| crystal | space group | functional | energy of formation [eV per atom] |
|---|---|---|---|
| tetragonal Zn4RbAsP2 | #123 | r2SCAN+rVV10 | -0.38 |
| monoclinic RhKCs2Br6 | #14 | PBE | -1.25 |
| B20 FeGe | #198 | r2SCAN | 0.11 |
| rhombohedral Cr3N2H | #166 | PBE | -0.35 |
| orthorhombic AlMgTh | #74 | r2SCAN | -0.22 |
| orthorhombic TaNiSr4O8 | #74 | r2SCAN+U | -2.91 |
| tetragonal RhMn3N | #115 | PBE | -0.28 |
| trigonal NbTaAg2S4 | #156 | r2SCAN+rVV10 | -0.90 |
| NaTaCrH6 | F-43m | PBE | -0.03 |
| triclinic Hf3SrO4N2 | #1 | r2SCAN | -2.98 |
| tetragonal Mn16Ge9 | #139 | r2SCAN | -0.08 |
| monoclinic CsSO3F | #9 | HSE06 | -1.92 |